cubic Y2O3 in Ia-3, Si on Y's site next to interstitial H, in its lowest form at each charge
functional: r²SCAN
remark: not checked against measurements
Ω_rel at q = 0: 0.9 Å3
dE_f/dε for biaxial strain in the (001) plane, tension positive, q = 0: -9 meV/%
strain derivative of the defect formation energy for uniaxial stress along [110] (tensile strain positive), charge state 0, minimum over defect orientations: -29 meV/%
strain derivative of the defect formation energy for uniaxial stress along [110] (tensile strain positive), charge state 0, maximum over defect orientations: 22 meV/%